B-doped wurtzite Al0.75Sc0.25N with B on 2.08% of cation sites, stress-free, one quasi-random Al35Sc12BN48 cell, uniform polarization reversal through the layered hexagonal structure | r²SCAN+rVV10 | average volume per cation in the transition-state structure: 21.18 Å^3 | c/a ratio at the transition state: 1.294 | calculated band-gap energy (at the transition state): 2.20 eV